Calculated properties

We ran transition-state theory on optB88-vdW//r²SCAN+rVV10 (no better than guessing on published processes) on the initial uptake of tricarbonyl(trimethylenemethane)ruthenium after the inhibitor iodoethane (100 Pa; a layer with a one-molecule gap in each cell wherever it stays) on clean (0001) surface of ruthenium in comparison with amorphous SiO2 bearing 4.1 OH per square nanometer (precursor partial pressure 10 Pa) (remark: r2SCAN+rVV10 missed its lab check on sticking probabilities; first steps on ideal surfaces, not a film's selectivity; one patch of a glass that a learned potential made; the limits are for a further step that takes 1 s or no time; the reference surface relaxed to a lower form; the slab has a lower form; this approach missed its lab check on selectivity; uptake on Ru(0001) may be too high) and found that its lower bound on log10 of the ratio of uptake rates, Ru(0001) to SiO2, at 250 °C is 4.7, its lower bound on log10 of the ratio of uptake rates, Ru(0001) to SiO2, at 350 °C is 4.8, its maximum log10 ratio of uptake rates, Ru(0001) over SiO2, at 250 °C (upper bound) is 6.9 and its maximum log10 ratio of uptake rates, Ru(0001) over SiO2, at 350 °C (upper bound) is 8.7.